Simulation summary

We ran r²SCAN on rhombohedral Ti₃Co₄Ga(10-10) (R-3m) and found that its surface energy is 2.71 J/m2.
When orthorhombic BiAs₃O₆ (Pnma) is calculated with r2SCAN+rVV10, the volume is 16.3 Å³/atom.
We ran r2SCAN+rVV10 on In3GaSe3 (Pnnm) and found that its volume is 26.6 Å³/atom.
When orthorhombic CsBa₈O₈ (Cmmm) is calculated with r2SCAN+rVV10, the shear modulus is 16 GPa and the Young's modulus is 39 GPa.
We ran r²SCAN on tetragonal FeCu₂Al₂ (I4/mmm) and found that its density is 6.52 g/cm³, its energy above competing phases is 22 meV/atom, its cohesive energy is 4.15 eV/atom and its states at Fermi level is 0.32 per eV per atom.
We ran r²SCAN on orthorhombic MgMnGa₂N₄(001) (Pmn2₁) and found that its surface energy is 1.29 J/m2.
When tetragonal AcCo₂Si₂ (I4/mmm) is calculated with r²SCAN (remark: the magnetic order is undecided), the largest atomic moment is 0.74 μB, the magnetisation is 0.00 T, the size of the spin polarisation at Fermi level is 0.00 % and the lead of parallel spins over the best other order is -3 meV per magnetic atom.
When tetragonal KLi₂NbS₄ (I-42m) is calculated with r2SCAN+rVV10, the net magnetic moment is 0.00 μB/atom.
We ran r²SCAN on trigonal Ta₆Au₅C₄(0001) (P-3m1) (remark: on (0001), next to Au) and found that its energy of H2O's fragments side by side in r2SCAN is 0.93 eV.
When cubic KBa₇Ir₄Ta₄O₂₄ (P-43m) is calculated with r²SCAN, the density is 9.03 g/cm³, the cohesive energy is 6.19 eV/atom and the states at Fermi level is 0.285 per eV per atom.
When tetragonal Mg₃Pd₁₃Si₂ (P4/mmm) is calculated with PBEsol, the net magnetic moment is 0.00 μB/atom.
We ran r²SCAN on cubic Ti₄Ru₇As₆(211) (Im-3m) and found that its work function is 4.35 eV.